{"compound": "monoclinic zirconia", "space_group": "P2₁/c, #14", "system": "N_{O}, 3-coordinate O site, mean O–Zr bond length 2.09 Å, spin-only moments 0 μB (charge +1) and 1 μB (charge 0)", "method": "hybrid DFT (HSE06)", "remark": "one charge is never the lowest (negative U); a lower electronic state was found; one vibration describes it poorly; from an extrapolated curve; such values missed their lab check", "Huang Rhys factor (charge 0, from the geometry of charge +1)": 92}